{"formula": "protonolysis reaction ZrCl4(g) + HBr(g) → ZrBrCl3(g) + HCl(g)", "xc": "ωB97X-D3(BJ)", "entropy of activation at 298 K and 1 bar (singlet pathway, from separated reactants) [J/(mol K)]": -132.7, "ΔE_ZPE (singlet TS minus separated reactants) [kJ mol⁻¹]": -2.5}
{"formula": "gas-phase reaction Al(iPr-amd)(CH3)2 → Al(CH3CH(CH3)NC(CH2)NCH(CH3)CH3)(CH3) + CH4", "case": "iPr-amd: N,N'-diisopropylacetamidinate", "xc": "PBE0-D3(BJ)", "remark": "the same calculation in ωB97M-V missed its lab check on main-group barriers", "single-step activation entropy at 298 K and 1 bar [J/(mol K)]": -33}